We ran HSE06 ΔSCF on an Al atom (bonded to 3 O at 1.73 to 1.74 Å and 1 Cl at 2.18 Å; bonded to the added Cl; 3.9 Å into the amorphous Al2O3 from the interface) at an O vacancy with added Cl (charge +1; 2.1 Å into the amorphous Al2O3 from the interface) in a stack of amorphous InGaZnO4 capped with amorphous Al2O3 (remark: atoms' shifts narrowly missed their lab check; one small model of the interface; includes a wider rearrangement of the stack; the frozen core made Al's shifts 12% off in test molecules) and found that its Al 2p binding energy shift relative to the average inside the defect-free amorphous Al2O3 is 0.34 eV.
When an Al atom (bonded to 3 O at 1.68 to 1.79 Å and 1 H at 1.69 Å; bonded to the added H; 1.2 Å into the amorphous Al2O3 from the interface) at an O vacancy with added H (charge +1; 1.1 Å into the amorphous Al2O3 from the interface) in a stack of amorphous SiO2 capped with amorphous Al2O3 is calculated with r2SCAN ΔSCF on HSE06 geometries (remark: atoms' shifts narrowly missed their lab check; one small model of the interface; the frozen core made Al's shifts 12% off in test molecules), the Al 2p binding energy shift relative to the average inside the defect-free amorphous Al2O3 is 0.82 eV.
When an Al atom (bonded to 4 O at 1.71 to 1.78 Å; 3.0 Å from the defect's centre; 5.8 Å into the amorphous Al2O3 from the interface at the Si face (0001) of 4H-SiC) at an O vacancy (charge +2; 2.9 Å into the amorphous Al2O3 from the interface at the Si face (0001) of 4H-SiC) in a stack of Al2O3 film on (0001)-oriented 4H-SiC is calculated with r2SCAN ΔSCF on HSE06 geometries (remark: atoms' shifts narrowly missed their lab check; one small model of the interface; includes a wider rearrangement of the stack; atoms move off their sites; the frozen core made Al's shifts 12% off in test molecules), the Al 2p chemical shift relative to the same atom in the absence of the defect is 0.25 eV.
We ran r2SCAN ΔSCF on an added Al atom (bonded to 4 O at 1.74 to 1.81 Å; 2.9 Å into the amorphous HfO2 from the electrode's outer plane) at Al on Hf's site (2.9 Å into the amorphous HfO2 from the electrode's outer plane) in a stack of Ti3AlC(001)/a-HfO2/Ti3AlC(001) MIM structure (remark: atoms' shifts narrowly missed their lab check; one small model of the interface; includes a wider rearrangement of the stack; the stack's own moments are left out; the frozen core made Al's shifts 12% off in test molecules) and found that its Al 2p binding energy shift with respect to the average peak position within the electrode without the defect is 3.47 eV.
We ran PBEsol ΔSCF on r2SCAN geometries on Re substituting for Al in alpha-aluminum oxide (charge +4, atom: Al with 6 O at 1.76 to 2.20 Å, 2.9 Å from the defect) (remark: such values missed their lab check, which had only other elements; less sure, as charge may have moved towards the hole) and found that its Al 2p binding energy shift with respect to the pristine bulk is 1.99 eV.
We ran HSE06 ΔSCF on an Al atom (bonded to 3 O at 1.79 to 2.00 Å and 1 N at 1.89 Å; 2.2 Å from the defect's centre; 1.1 Å into the amorphous Al2O3 from the interface at the N face (000-1) of Al0.25Ga0.75N) at an O vacancy (charge +2; 1.7 Å into the amorphous Al2O3 from the interface at the N face (000-1) of Al0.25Ga0.75N) in a stack of (0001) Al0.25Ga0.75N capped with Al2O3 (remark: atoms' shifts narrowly missed their lab check; one small model of the interface; the glass has partly ordered; includes a wider rearrangement of the stack; the frozen core made Al's shifts 12% off in test molecules; includes this model's interface dipole) and found that its Al 2p XPS peak shift towards higher binding energy from the mean peak position inside defect-free Al0.25Ga0.75N is 2.95 eV.
We ran PBEsol ΔSCF on HSE06 geometries on an Al atom (bonded to 4 O at 1.77 to 1.82 Å; 2.1 Å from the defect's centre; 2.8 Å into the amorphous Al2O3 from the interface) at an O vacancy (charge +2; 3.3 Å into the amorphous Al2O3 from the interface) in a stack of amorphous In3GaZn2O8 capped with amorphous Al2O3 (remark: atoms' shifts narrowly missed their lab check; one small model of the interface; includes a wider rearrangement of the stack; the frozen core made Al's shifts 12% off in test molecules) and found that its Al 2p binding energy shift relative to the average inside the defect-free amorphous Al2O3 is 0.91 eV, its Al 2p core-level shift in the initial-state approximation, relative to the average for atoms inside the amorphous Al2O3 in the absence of the defect is 0.97 eV and its final-state term in ΔE_B(Al 2p), taking the interior mean of the defect-free amorphous Al2O3 as zero is -0.06 eV.
We ran r2SCAN ΔSCF on Ge on Al's site next to S on N's site in wurtzite AlN (P63mc) (charge 0, atom: Al with 3 N at 1.85 to 1.86 Å and 1 S at 2.25 Å, 2.2 Å from the defect) (remark: such values missed their lab check, which had only other elements) and found that its Al 2p binding energy shift with respect to the pristine bulk is 0.26 eV, its initial-state contribution to the Al 2p core-level shift relative to the perfect crystal is 0.37 eV and its core-hole screening component of the aluminum 2p XPS chemical shift vs. the defect-free crystal is -0.11 eV.